Calculations on a freestanding HfO₂ membrane with (1̄11) faces and 6 cation layers, derived from the monoclinic P21/c polymorph (clean surfaces, 2 Al substituting for Hf and 1 O vacancy per 44 Å² cell, dopants in the subsurface (second) cation layer) with PBEsol on r²SCAN+rVV10 geometries (remark: the same calculation in r2SCAN+rVV10 missed its lab check) yield a segregation energy relative to the film center (negative = favorable) of -0.351 eV per Al.
Calculations on an unsupported (100) nanosheet comprising 6 cationic layers of orthorhombic Pca21-ZrO₂ (polar axis c, 1×2 cell, bare, doped with 1 Al for Zr and 1 interstitial H per 51 Å² cell, dopants in the outermost cation layer) with one-shot HSE06 on r²SCAN+rVV10 orbitals and geometries (remark: the same calculation in r2SCAN+rVV10 missed its lab check; the doped film is only metastable; the doped film is only metastable with the dopants in the middle) yield a segregation energy relative to the film center (negative = favorable) of -1.702 eV per Al.